Simulation summary

r2SCAN+rVV10 predicts that Ta4W [I4/m, #87] has a rigidity modulus of 78 GPa and a Young's modulus of 210 GPa. Experimentally, Ta0.8W0.2 (alloy, Im-3m) has a Young's modulus of 269 GPa (polycrystal, powder metallurgy, read from smoothed curve).

r2SCAN+rVV10 gives Sc6FeAs2 [P-62m, #189] a rigidity modulus of 31 GPa and a Young's modulus of 84 GPa.

DFT-PBEsol predicts that Y2Ge5 [Pmmn] has a rigidity modulus of 53 GPa and a Young's modulus of 130 GPa.

r2SCAN+rVV10 gives InSn3Te4 [P4/mmm, #123] a rigidity modulus of 25 GPa and a Young's modulus of 63 GPa.

DFT-r2SCAN gives Cu2ZnIn2S5 [Cm] a rigidity modulus of 28 GPa and a Young's modulus of 76 GPa.

DFT-r2SCAN gives Zr5Sb3S [P63/mcm, #193] a rigidity modulus of 58 GPa and a Young's modulus of 150 GPa.

r2SCAN+rVV10 predicts that Y3NiSn2 [Pnma, #62] has a rigidity modulus of 38 GPa and a Young's modulus of 97 GPa.

DFT-r2SCAN gives Cu2CdGeTe3S [Cm, #8] a rigidity modulus of 24 GPa and a Young's modulus of 63 GPa.

r2SCAN+rVV10 gives La2Te [I4/mmm, #139] a rigidity modulus of 29 GPa and a Young's modulus of 74 GPa.

DFT-r2SCAN predicts that CaRhGe [P4/nmm, #129] has a rigidity modulus of 47 GPa and a Young's modulus of 116 GPa.

r2SCAN+rVV10 gives CuMg2InS4 [Pmn21] a rigidity modulus of 22 GPa and a Young's modulus of 60 GPa.

DFT-r2SCAN predicts that MnGa4 [Im-3m, #229] has a rigidity modulus of 67 GPa and a Young's modulus of 160 GPa.

r2SCAN+U gives Fe3CrV4O16 [P2/m] a rigidity modulus of 58 GPa and a Young's modulus of 147 GPa.

DFT-r2SCAN gives Mn12Ge5 [I4/m, #87] a rigidity modulus of 44 GPa and a Young's modulus of 110 GPa.

DFT-r2SCAN predicts that Nd2Zn2Ga3 [Cmcm, #63] has a rigidity modulus of 55 GPa and a Young's modulus of 134 GPa.

DFT-r2SCAN gives Ca4InGe4 [C2/c] a rigidity modulus of 37 GPa and a Young's modulus of 90 GPa.